First-principles data

## Sn$_{5}$C$_{3}$Ge$_{2}$ [Imm2]
PBE results
density: 6.142 g/cm³
mean distance to the nearest neighbour: 2.301 Å
lattice constant a: 3.846 Å
lattice constant b: 20.01 Å
lattice constant c: 5.444 Å
mean distance from the Sn site to its first shell of neighbours: 2.261 Å

## ReMoSe$_{4}$, 2D sheet, -1.5% equibiaxial in-plane strain
PBEsol results
mean distance to the nearest neighbour: 2.502 Å
height between the outermost atoms: 3.630 Å
shortest distance from Se to its first shell of neighbours: 2.486 Å
longest distance from Se to its first shell of neighbours: 2.565 Å

## W4S3Se5 [P3m1], +2% biaxial strain in the (0001) plane
r²SCAN+D3(BJ) results
strain normal to the (0001) plane: -0.794 %

## Co$_{3}$RuGeSi$_{3}$ [R3], +0.75% equibiaxial strain in (0001)
PET-OMat-S (machine-learned potential) results
volume: 12.0 Å³/atom

## Zn$_{3}$Cr$_{2}$Li$_{3}$ [P4mm], +1.5% equibiaxial strain in (001)
PBEsol results
net magnetic moment: 0.96 μB/atom

## TiWN2 [R-3m], at 8 GPa
PBEsol results
volume: 9.4 Å³/atom

## Zn$_{7}$S$_{4}$Se$_{3}$ [R3m], ordered, space group R3m, 29% unlike pairs
PBE results
volume: 21.6 Å³/atom

## NbTlC$_{2}$ [P6$_{3}$mc]
MACE-MPA-0+D3(BJ) (machine-learned potential) results
formation energy: 0.88 eV/atom

## palladium diselenide [Pa-3]
PBEsol results
lowest optical phonon at the zone centre (negative if imaginary): 62.01 cm⁻¹

## CaMgO$_{2}$ [R-3m], (11-20) biaxial strain, ε$_{∥}$ = +2%, ε$_{⊥}$ = 0
PBEsol results
mean distance to the nearest neighbour: 2.239 Å
shortest distance from O to its first shell of neighbours: 2.202 Å
longest distance from O to its first shell of neighbours: 2.359 Å

## SnZrS$_{4}$, 2D sheet, +3% in-plane uniaxial strain perpendicular to the shortest lattice vector
PET-MAD-S 1.6+D3(BJ) (machine-learned potential) results
lowest optical phonon at the zone centre (negative if imaginary): 54.79 cm⁻¹

## PdGeO2 [R-3m], +2.4% biaxial strain in the (0001) plane, other dimensions held
PBEsol results
theoretical band gap: 0.00 eV